Computed values

Crystal  Symmetry  Case  Method  Remark  Result
the gas-phase protolysis MoO2Cl2 + HCOOH → MoO2(HCOO)Cl + HCl  -  -  ωB97M-V//ωB97X-D3(BJ)  this method missed its lab check on activation energies  enthalpy of activation at 298 K (singlet pathway, from separated reactants) 22.8 kJ/mol
splitting of chemisorbed SiClI2 into adsorbed SiClI and an iodine adatom on Si-terminated MoSi2(112) with the tetragonal structure  -  -  rev-vdW-DF2  -  r(Si···I) of the scissile bond in the transition structure 2.75 Å; magnitude of the TS imaginary frequency with the slab atoms held fixed 6 cm-1; net adsorbate charge at the transition state from Bader analysis -0.36 e; ΔZPE‡ (forward) 0.00 eV
interstitial O in amorphous InGaZnO4 of low density (5.24 g/cm³)  -  at a site where it rests at charge 0 as a peroxide ion, with O bonded to Ga at 1.99 Å, In at 2.21 Å, and O bonded to Zn at 2.07 Å, In at 2.25 Å, Zn at 2.29 Å, Fermi level at the conduction band minimum, against ½O2  HSE06 (relaxed in HSE06)  a learned potential made the glass; not checked against measurements, and a related check on crystals missed; one site in one model  defect formation energy E^f[X^q] for q = 0 0.80 eV
Si0.5Ge0.5(100)-(2×1), with one H on each dimer atom  -  band of the Si-H stretch of SiH bonded to three Ge (one mode per cell) at the reacting site before the step Si-H* + SiMe3(NMe2) → Si-SiMe3* + HNMe2, 1.2 nm² cell  PBEsol  not checked against measurements; one random arrangement of the alloy; rough, from few k-points  in-plane infrared intensity I_x + I_y per cell 18 km/mol
gas-phase dissociation SiHEt3 → SiHEt2 + C2H5  -  -  CCSD(T)//ωB97X-D3(BJ)  not checked against measurements  D_0 3.72 eV
Mo at the (10-12)[1-210] symmetric tilt grain boundary in hcp Ru  -  on Ru sites, solute coverage 5.84 atoms/nm²  r2SCAN + Landauer transport  this method missed its lab check on pure metals' clean boundaries; may not be converged  ΔRA relative to the clean boundary -0.008 fΩ m²; resistance-area product 0.536 fΩ m²; ⟨R⟩, average electron reflection probability 48.2 %; Landauer conductance per unit area 0.9006 ×10¹⁵ S/m²
SiF2I2 adsorbate on Ni-terminated δ-Ni2Si(100) (lattice axes b < a < c)  -  -  r2SCAN+rVV10//rev-vdW-DF2  the same calculation in rev-vdW-DF2 missed its lab check  adsorbate binding energy (negative = attractive) -1.64 eV; formation energy referenced to gas-phase HF, SiH4, HI and H2 -5.63 eV
bare cobalt(0001)  -  reaction HfCp(OMe)3 → Hf(C5H5)(OMe)2* + OMe* (HfCp(OMe)3 = (cyclopentadienyl)trimethoxohafnium), A = 0.84 nm² per cell  r2SCAN+rVV10  not checked against measurements  ΔE_r for forming the adsorbed products from the non-interacting reactants, with the surface annealed -2.04 eV
wurtzite GaN  P63mc  vacancy of Ga next to interstitial F, charge +1, spin 3/2, about C3v symmetry, nucleus: Ga with 4 N at 1.94 to 1.98 Å, 4.94 Å from the atom with the most spin  r2SCAN on HSE06 geometries  a state with opposed spins is lower; the ground state is unsure; the isotropic part lacks core polarization; in a test radical the isotropic part was over 25% off the all-electron value  isotropic hf interaction constant a of ⁶⁹Ga -3.86 MHz; dipolar hyperfine coupling T(⁶⁹Ga) (A∥ = A_iso + 2T) 0.39 MHz
amorphous In-Ga-Zn oxide (In:Ga:Zn = 10:1:1)  -  O atom (bonded to 3 In and 1 Ga; 2.35 Å from the defect) at an O vacancy (charge 0; the missing O was bonded to 2 In and 1 Ga; nearest metals In at 1.7 Å, In at 1.8 Å, Ga at 2.2 Å, In at 3.6 Å and Zn at 3.8 Å)  r²SCAN  not checked against measurements; a learned potential made the glass; it may ionize in a larger cell; with the core hole its sign may differ  O 1s BE shift (initial state only) vs. mean O BE of the defect-free film 0.19 eV; initial-state oxygen 1s core-electron binding energy minus that of the same atom without the defect 0.46 eV
monoclinic hafnium oxide  P21/c  Cd-for-Hf substitution, total magnetic moment 2 μB for q = +2 and 1 μB for q = +1  HSE06  the same atoms are lower as another defect; such energies were too low in their lab check  photon energy of vertical emission on electron capture at charge +2, if radiative 4.38 eV
bare tungsten(110)  -  tetrakis(dimethylamido)zirconium adsorbed on a full inhibitor layer of (dimethylamino)trimethylsilane (bound by SiMe3(NMe2) → SiC5H14N* + ½ H2; 2.0 per nm²), less one molecule per cell,, 10 Pa gas pressure, 1.48 nm² cell  transition-state theory on rev-vdW-DF2//r2SCAN+rVV10  not checked against measurements; with estimated vibrations  log10(θ) at adsorption-desorption equilibrium for the intact molecule, 250 °C, reactions ignored -1.9
amorphous TiO2 surface with an OH density of 4.1 nm⁻²  -  H2 adsorbed on a full inhibitor layer of (dimethylamino)trimethylsilane (bound by SiMe3(NMe2) + H* → SiC3H9* + C2H7N; 3.4 per nm²), A = 1.46 nm² per cell  optB88-vdW//r2SCAN+rVV10  r2SCAN+rVV10 missed its lab check on layers' densities and losses; one patch of a glass that a learned potential made  energy of molecular adsorption, with negative values meaning bound -0.14 eV
two-atom system of uncharged Ca and Pd in free space  -  zero of energy at infinitely separated atoms, lowest electronic state obtained  scalar-relativistic LDA  not checked against measurements  interatomic potential at 0.25 Å 9549.4 eV; interatomic potential at 0.3 Å 6367.3 eV; interatomic potential at 0.35 Å 4295.8 eV; interatomic potential at 0.4 Å 2996.0 eV; interatomic potential at 0.45 Å 2159.3 eV; interatomic potential at 0.5 Å 1595.6 eV
β-silicon nitride  P63/m  In-for-Si substitution  HSE06  this charge state isn't settled  nearest-neighbour In–N distance, charge state +1 1.98 Å; distance of the In atom from the lattice site, charge +1 0.11 Å
Al(CH3)2ClF on Al-terminated γ-TiAl(110)  -  -  rev-vdW-DF2  -  net adsorbate charge (Bader partitioning of the electron density) -0.99 e; Δφ on adsorption at 1.37 nm² per adsorbate 0.26 eV; highest harmonic wavenumber of the adsorbate 3005 cm-1